Computed values

CoNi3Cu4 [R3m], (11-20) surface, 4.9 Å film | DFT-r2SCAN | work function 4.32 eV
Ti₂IrSi₂ [C2/m], (010)-oriented surface, 7.7 Å film | DFT-r2SCAN | work function 4.58 eV
Co₅Ga₄Al [P4/mmm], (110)-oriented surface, 6.0 Å film | DFT-HSE06 | work function 4.72 eV
Zr₄ZnSb [P4/mcc], (101)-oriented surface, 8.6 Å film | DFT-r2SCAN | work function 3.61 eV